At the SevenNet-l3i5+D3(BJ) (machine-learned potential) level, orthorhombic ordered Cd₀.₂₅Zn₀.₇₅O (Amm2, orthorhombic) (biaxially strained by +4.5% in the (001) plane) shows a lowest optical phonon frequency at Γ (imaginary shown as negative) of 53.79 cm-1. According to GFN1-xTB (tight binding), wurtzite Si₀.₅Ge₀.₅ (biaxially strained by -2.4% in the (112̄0) plane) has a lowest optical phonon frequency at Γ (imaginary shown as negative) of 55.27 cm-1. According to DFT-PBE, tetragonal ordered HfSn₀.₅Si₀.₅O₄ (I4̄m2, tetragonal) has a lowest optical phonon frequency at Γ (imaginary shown as negative) of 30.03 cm-1, a direction-averaged optical dielectric constant of 4.308, a long-wavelength index of refraction (isotropic average) of 2.076 and a birefringence (ne − no) of 0.134. According to DFT-PBEsol, YCrGe3 (P63/mmc) has a lowest optical phonon frequency at Γ (imaginary shown as negative) of 58.13 cm-1.